With HSE06 ΔSCF on r2SCAN+rVV10 geometries, we obtain for a surface Hf atom (bonded to 7 O; 2.6 Å below the adsorbate-free surface's top heavy atom) beside intact adsorbed Ta(NMe2)5 on amorphous HfO2 with 6.7 OH per nm² (coverage 0.84 per nm²) (remark: its lab check passed, but had no case like this; one small patch, and a learned potential made the glass; its calibration, in a metal, may not carry over; a bond of the surface opens; less sure for a transition metal in a compound) a core-level Hf 4f7/2 binding energy (from the vacuum level of the adsorbate-free surface, calibrated to one measured line) of 21.09 eV.